Computed values

| crystal | space group | case | functional | remark | result |
|---|---|---|---|---|---|
| SrBiF5 (010) | C2/c, #15 | 8.0 Å film | r2SCAN meta-GGA | - | electron affinity 1.28 eV |
| CsAuTe2Se | C2/c | (001) surface, 11.4 Å film | DFT-LDA | doubtful: it includes the strain energy of another functional's geometry | surface energy 0.19 J/m2 |
| Cu2AgInTiSe4 | P-42m | - | rMS-RPBEl | - | mean electron effective mass 0.80 m_e |
| CrAg8 (001) | I4/mmm, #139 | 4.1 Å film | r2SCAN meta-GGA | - | largest spin moment on one atom 4.298 μB |
| TaSnS4 | C2/m, #12 | atomically thin sheet, 5 layers | HSE12 | - | calculated band gap 0.00 eV |
| Zr2Mo2C3 | R3m, #160 | - | DFT (PBEsol) | - | formation energy -0.42 eV/atom |
| CoNi4 (110) | I4/m, #87 | 11.6 Å film | DFT (PBEsol) | - | density of states within about 0.2 eV of the Fermi level 1.380 states/eV per atom; spin polarisation near the Fermi level -77.79 %; largest spin moment on one atom 1.778 μB |
| Mo2Se3Te | Pm, #6 | - | r2SCAN+rVV10 | - | density of states within about 0.2 eV of the Fermi level 0.169 states/eV per atom |